Computed values

When monoclinic WOI2Br (No. 12) is calculated with HSE, the computed E_g is 1.15 eV.

We ran a fit to the RPA's screening (on r2SCAN's bands) on PbCu2O2 (C2/c) and found that its inverse screening length μ is 1.32 Å⁻¹.

We ran r²SCAN on Sr4Os6O19 (I23) and found that its fraction of the positive contribution to thermal expansion canceled by modes with negative Grüneisen parameters at 300 K (r2SCAN) is 0.00 % and its mean linear thermal expansion coefficient at 300 K within the full quasi-harmonic approximation (r2SCAN) is 5.2 ppm/°C.

When monoclinic Al10Si2O19 (No. 6) is calculated with r²SCAN, the ρ is 3.02 g cm⁻³, the formation energy with respect to competing phases is 75 meV per atom and the cohesive energy of the solid is 6.38 eV per atom. When Al5SiO9.5 (alloy, mullite, Pbam) is measured, the density is 3.11 g/cm³ (single crystal, 298 K).